Task: estimate the GAM result for Br_Cl (site 1 of 2) in ReRb₂FCl₅ [#107] (1 in 20).
Answer: net spin moment of the cell 12 μB and largest spin moment on one atom 2.340 μB

Task: estimate the r2SCAN+D3(BJ)-ATM result for a Be₂MgN₂(101̄1) slab [#164] (9.1 Å film).
Answer: ionization potential 4.16 eV

Q: What does HSE give for a (110)-oriented film of Zr₄N (about 11 Å thick, with Ti for the outermost Zr)?
A: The density of states within about 0.2 eV of the Fermi level is 0.399 states/eV per atom, the spin polarisation near the Fermi level is 2.74 % and the largest spin moment on one atom is 0.961 μB.

Task: estimate the HISS+SOC result for a MgBaSi(010) slab [#62] (11.9 Å film).
Answer: electron affinity 2.68 eV

Task: estimate the HSE06+D3 result for an atomically thin sheet of silicon monotelluride (SiTe) [#36] (3 layers).
Answer: calculated smallest direct gap 1.129 eV

Q: What does TM give for a PtLaGe₃(100) slab [#107] (4.5 Å film) (remark: doubtful: it includes the strain energy of another functional's geometry)?
A: The surface energy is 1.06 J/m².

Task: estimate the mBEEF result for the (001) surface of NiAu8 [I4/mmm] (8.0 Å film) (remark: doubtful: it includes the strain energy of another functional's geometry).
Answer: surface energy 1.00 J/m²

Task: estimate the HSE result for the (001) facet of beryllium diphosphide (BeP₂) [#14] (10.3 Å film).
Answer: mean distance to the nearest neighbour 2.104 Å, distance between the film's outermost nuclei 9.655 Å and shortest distance between two atoms 2.050 Å

Q: What does GGA-PBEsol give for a neutral Ni-on-In antisite in Ni4AuIn [F-43m] (24-atom cell) (remark: not the ground state; doubtful)?
A: The density of states within about 0.4 eV of the Fermi level is 1.237 states/eV per atom.

Task: estimate the r²SCAN result for Na substituting for Zr in Zr2InN [P63/mmc] (1 in 16).
Answer: lattice constant a 3.307 Å, lattice constant c 14.85 Å, mean distance from the doped site to its 3 nearest neighbours 2.432 Å and change in volume per atom 0.613 %

Task: estimate the MACE-MPA-0+D3(BJ) (machine-learned potential) result for As₃Se₂SCl₃ [#146].
Answer: bulk modulus 19 GPa

Task: estimate the r²SCAN result for Y2PdAu3Al4 [P-4m2].
Answer: density of states within about 0.4 eV of the Fermi level 0.441 states/eV per atom

Q: What does HSE give for a WTaN(101̄0) slab [#157] (18.0 Å film)?
A: The density of states within about 0.2 eV of the Fermi level is 0.393 states/eV per atom.

Q: What does GGA-PBEsol give for a neutral La-on-Au antisite in La2AuGe [P21/m] (32-atom cell, from the pure elements)?
A: The formation energy is 1.64 eV.

Task: estimate the HSEsol result for a Pd₃Ti₃Ge₂Si(101̄0) slab [#189] (11.3 Å film).
Answer: work function 3.71 eV

Task: estimate the PET-OMat-S+D3(BJ) (machine-learned potential) result for neutral Te_Zn in ordered Cd₀.₇₅Zn₀.₂₅Se₀.₅Te₀.₅ [#38] (32-atom cell, from the pure elements).
Answer: formation energy 2.23 eV

Task: estimate the HSE result for the (001) surface of Na3HoCl6 [P21/c] (10.1 Å film).
Answer: net magnetic moment 0.40 μB per atom

Task: estimate the BEEF-vdW result for a La₂PTe(112̄0) slab [#160] (4.2 Å film) (remark: doubtful: it includes the strain energy of another functional's geometry).
Answer: surface energy 0.84 J/m²

Task: estimate the DFT-LDA result for Mg2ZnTe3 [Cc].
Answer: calculated smallest direct gap 1.675 eV

Q: What does r²SCAN give for neutral P_In (site 1 of 3) in ordered In₀.₈₇₅Al₀.₁₂₅P [#42] (32-atom cell)?
A: The calculated widest gap near the Fermi level is 0.225 eV and the calculated gap between filled and empty levels is 0.000 eV.

Q: What does rev-vdW-DF2 give for an atomically thin sheet of GeSbTe [#52] (2 layers)?
A: The mean electron effective mass is 0.33 electron masses.

Task: estimate the HISS result for SnPb₂Mg₂S₅ [#160].
Answer: calculated smallest direct gap 1.455 eV

Q: What does HSE give for Ga₅CoRh₄ [#123]?
A: The density of states within about 0.2 eV of the Fermi level is 0.177 states/eV per atom, the spin polarisation near the Fermi level is 26.94 % and the largest spin moment on one atom is 1.466 μB.

Q: What does optB88-vdW give for neutral V_F in CrRb₂F₆ [#225] (36-atom cell, from the pure elements) (remark: doubtful: it includes the strain energy of another functional's geometry)?
A: The formation energy is 3.62 eV.

Task: estimate the HSE result for P substituting for N (site 1 of 4) in ScIn3Al4N8 [C2] (1 in 16).
Answer: calculated widest gap near the Fermi level 2.035 eV and calculated gap between filled and empty levels 2.035 eV

Q: What does r²SCAN give for ordered CuAl₀.₅In₀.₅S₂ [#5]?
A: The calculated band gap is 1.20 eV.

Q: What does PET-MAD-S 1.6+D3(BJ) (machine-learned potential) give for ordered BTe₀.₂₅Se₀.₇₅S [#1]?
A: The bulk modulus is 12 GPa.

Q: What does HSE give for a Mo₃TaTi(110) slab [#42] (10.4 Å film)?
A: The calculated band gap is 0.00 eV.

Task: estimate the r2SCAN+rVV10+SOC result for ordered W₀.₅Mo₀.₅Rh [#25].
Answer: density of states within about 0.4 eV of the Fermi level 0.744 states/eV per atom

Task: estimate the r²SCAN result for a (100)-oriented film of AlZn₂Cu (about 9 Å thick (on the ordered crystal's own axes), with Ga for the outermost Al).
Answer: calculated band gap 0.00 eV

Q: What does r2SCAN+D3(BJ) give for Nb2TeSeS2 [Pm] (remark: doubtful: it includes the strain energy of another functional's geometry)?
A: The formation energy is -0.99 eV per atom.

Task: estimate the DFT-LDA result for a NiCoGe(110) slab [#26] (10.0 Å film).
Answer: density of states within about 0.2 eV of the Fermi level 1.038 states/eV per atom, spin polarisation near the Fermi level -25.96 % and largest spin moment on one atom 1.225 μB